Computed values

Ru2InPb3 (space group Fmmm) by HSE06 hybrid DFT → density of states within about 0.4 eV of the Fermi energy 0.616 states/eV per atom, highest Γ-point phonon frequency of the simulation cell 189.4 cm-1
Sr3TiFe2O9 (space group P-3m1) by mTASK → density of states within about 0.4 eV of the Fermi energy 0.111 states/eV per atom, spin polarization near the Fermi level 46.21 %, max. atomic spin moment ms 3.681 μB
6H-BaFeO3 (space group P63/mmc), Ge_Fe center (site 1 of 2), 1 in every 6 substituted by GGA-PBEsol → density of states within about 0.4 eV of the Fermi energy 0.336 states/eV per atom, spin polarization near the Fermi level -77.43 %, total spin magnetic moment of the cell 14 μB, max. atomic spin moment ms 3.382 μB
Ni2B (space group I4/mcm) by optPBE-vdW → density of states within about 0.4 eV of the Fermi energy 0.683 states/eV per atom
La5Ru2Au (space group Fmmm), neutral Au-on-Ru antisite, 32-atom cell by HSE06 hybrid DFT → density of states within about 0.4 eV of the Fermi energy 0.804 states/eV per atom
Ti3PtSi4 (space group Pm), neutral V_Si center (site 3 of 4), 32-site supercell by GGA-PBEsol → density of states within about 0.4 eV of the Fermi energy 0.608 states/eV per atom
La2Pt4Al3Si (space group P-4m2), Pd substituting for Pt (site 1 of 3), 1 in 16 by r²SCAN+rVV10 → density of states within about 0.4 eV of the Fermi energy 0.554 states/eV per atom
Y3WHf3N8 (space group R-3m) by OFR2 → density of states within about 0.4 eV of the Fermi energy 0.304 states/eV per atom
Mg5NbO6 (space group C2/m) by SCAN → density of states within about 0.4 eV of the Fermi energy 0.567 states/eV per atom
ScHf2TaC4 (space group P2/m), neutral V_Hf center (site 1 of 2), 32-site supercell by GGA-PBEsol → density of states within about 0.4 eV of the Fermi energy 0.279 states/eV per atom
RuPtAl4 (space group R-3m), Hg substituting for Al (4-fold site), 1 in 16 by GGA-PBEsol → density of states within about 0.4 eV of the Fermi energy 0.420 states/eV per atom
PdNi2Sn (space group P4/mmm), In_Sn center, 25% In doping by LDA (VWN) → density of states within about 0.4 eV of the Fermi energy 0.954 states/eV per atom
Sr2Pd5P2 (space group P4/mmm) by GGA-PBEsol → density of states within about 0.4 eV of the Fermi energy 0.371 states/eV per atom
Pt3Ni2CuAl6 (space group Cmmm), neutral Al_Ni center, 24-site supercell by optB86b-vdW → density of states within about 0.4 eV of the Fermi energy 0.288 states/eV per atom
NiAu4Ag (space group P4/mmm), neutral He_i center, 24-site supercell by r²SCAN+rVV10 → density of states within about 0.4 eV of the Fermi energy 0.555 states/eV per atom
MgSn2 (space group R32), neutral V_Sn center (next to 6 Mg and 6 Sn), 24-site supercell by DFT-LDA (remark: doubtful) → density of states within about 0.4 eV of the Fermi energy 0.472 states/eV per atom
Zr6CoGa2 (space group P-62m), Ta_Zr center (14-fold site), 16.7% Ta doping by WC → density of states within about 0.4 eV of the Fermi energy 1.039 states/eV per atom
HfFePd6 (space group P63/mmc) by MS-B86bl → density of states within about 0.4 eV of the Fermi energy 0.562 states/eV per atom, spin polarization near the Fermi level -21.04 %, max. atomic spin moment ms 3.536 μB
CaIn2SnTe4 (space group P2/m) by rev-vdW-DF2 → density of states within about 0.4 eV of the Fermi energy 0.445 states/eV per atom
Ta8Pt (space group I4/mmm), neutral H_i center, 27-site supercell by rev-vdW-DF2 → density of states within about 0.4 eV of the Fermi energy 0.765 states/eV per atom
La2Mn5B4 (space group Fmmm) by GGA-PBEsol → density of states within about 0.4 eV of the Fermi energy 0.710 states/eV per atom, spin polarization near the Fermi level -44.05 %, max. atomic spin moment ms 1.975 μB
Pd5Au2Ag (space group Pbam) by GGA-PBEsol → density of states within about 0.4 eV of the Fermi energy 1.125 states/eV per atom
CaNi2Zn3 (space group P6/mmm) by r²SCAN+rVV10 → density of states within about 0.4 eV of the Fermi energy 0.470 states/eV per atom
VWIr2 (space group P4/mmm) by GGA-PBEsol → density of states within about 0.4 eV of the Fermi energy 0.797 states/eV per atom